Simulation summary

MS-PBEl gives NiAlGe in F-43m, cubic (uniaxially strained by +1.6% along [110]) a DOS within ~0.2 eV of EF of 0.335 states/eV per atom, an average electron speed at the Fermi level of 9.039 10⁵ m/s, an energy relative to the unstrained structure of 1.535 meV/atom and a σ (uniaxial, tension positive) of 2.213 GPa.